{"compound": "Pb2IrBiO6", "space_group": "R-3, no. 148", "method": "HSE06", "remark": "without LO-TO splitting", "highest phonon wavenumber at q = 0 (without LO–TO splitting) [1/cm]": 639}
{"compound": "Rb2PdSSe", "space_group": "C2/m, no. 12", "system": "C2/m order with 100% unlike pairs", "method": "HSE06", "energy difference ΔE with respect to the Imm2 ordered configuration [meV atom⁻¹]": 0.952}
{"compound": "LaZrSbO6", "space_group": "P312, no. 149", "method": "RPA@r2SCAN", "remark": "doubtful: it includes the strain energy of another functional's geometry", "formation energy per atom [eV per atom]": -2.88}
{"compound": "Zr2C (dizirconium carbide)", "space_group": "P-3m1, no. 164", "method": "LDA", "remark": "doubtful: it includes the strain energy of another functional's geometry", "formation energy per atom [eV per atom]": -0.65}
{"compound": "ordered Mg0.8Zn0.2S", "space_group": "R3m, no. 160", "system": "on the lattice of Mg4ZnSe5", "method": "HSE06", "computed smallest direct gap [eV]": 3.245}
{"compound": "ZnCoAl4O8", "space_group": "F-43m", "method": "GGA-PBEsol", "highest spin magnetic moment among all atomic sites [μ_B]": 2.417, "Poisson's ratio (Hill)": 0.292, "isotropic aggregate VP [km/s]": 8.607, "aggregate shear-wave velocity VS [km/s]": 4.666, "Debye temperature derived from elastic moduli [K]": 733.1}
{"compound": "PtNi2CuTi4", "space_group": "P4mm", "method": "r²SCAN", "density of states N(E) averaged over approximately EF ± 0.2 eV [states/eV per atom]": 1.228, "isotropic Young's modulus in the Voigt–Reuss–Hill (VRH) scheme [GPa]": 90.85, "elastic tensor component C11 [GPa]": 178.4, "elastic tensor component C12 [GPa]": 152.8, "elastic tensor component C13 [GPa]": 165.1, "elastic tensor component C33 [GPa]": 202.0}
{"compound": "In2AlN2As", "space_group": "P3m1, no. 156", "system": "+2% biaxial strain in the (0001) plane, other dimensions held", "method": "GAM", "average in-plane stress (tensile positive) [GPa]": 3.263}